Simulation summary

1. PtScMg (space group No. 157), cadmium incorporated on the magnesium sublattice (Cd(Mg)), 1 in 9: r2SCAN meta-GGA density of states within about 0.4 eV of the Fermi level 0.701 states/eV per atom
2. Sc4ZnMgSe8 (space group No. 216): DFT (PBEsol) longitudinal speed of sound in a polycrystal 4.583 km/s, transverse speed of sound in a polycrystal 2.217 km/s, elastic Debye temperature 257.9 K
3. V4PS8 (space group F-43m), neutral V vacancy, 26-atom cell, from the pure elements: MACE-MPA-0 (machine-learned potential) formation energy 2.49 eV
4. Li2PtH6 (lithium hexahydridoplatinate(IV)) (space group No. 225), gallium incorporated on the platinum sublattice (Ga(Pt)), 1 in 8: HSE06 hybrid DFT calculated widest gap near the Fermi level 1.531 eV, calculated gap between filled and empty levels 0.000 eV, net spin moment of the cell 1 μB, largest spin moment on one atom 0.075 μB
5. In2Co3O8 (space group No. 12), (1 1 0) slab, 14.8 Å film: r2SCAN meta-GGA mean distance to the nearest neighbour 1.892 Å, distance between the film's outermost nuclei 13.79 Å, shortest distance between two atoms 1.724 Å
6. BaIr2BAs (space group I4mm), (100) surface, 6.0 Å film: r²SCAN+SOC (remark: doubtful: it includes the strain energy of another functional's geometry) surface energy 1.32 J/m²
7. LaBa3O4 (space group No. 139), (1 0 0) slab, 13.4 Å film: r2SCAN meta-GGA mean distance to the nearest neighbour 2.531 Å, distance between the film's outermost nuclei 11.11 Å, shortest distance between two atoms 2.307 Å
8. HgFeC4N4S4 (space group I-4), Se substituting for S, 1 in 8: DFT (PBEsol) density of states within about 0.4 eV of the Fermi level 0.197 states/eV per atom, spin polarisation near the Fermi level -99.99 %, net spin moment of the cell 8 μB, largest spin moment on one atom 3.121 μB
9. InMgCa (space group No. 129), (1 0 0) slab, 8.9 Å film: HSE06 hybrid DFT calculated band gap 0.00 eV
10. CoTi4Zr (space group No. 123), (1 1 0) slab, 6.3 Å film: DFT (PBEsol) magnetic moment 0.17 μB per atom
11. Mg4ZnS4Se (space group Cm): DFT (PBEsol) hole mass (harmonic mean over directions) 0.426 m_e
12. Al4CuNi2 (space group No. 38), (0 1 0) slab, 5.5 Å film: HSE06 hybrid DFT (remark: doubtful: the cells may differ in a second way, such as a distortion that only some of them made, so their differences needn't come from the stated change) density of states within about 0.2 eV of the Fermi level 0.385 states/eV per atom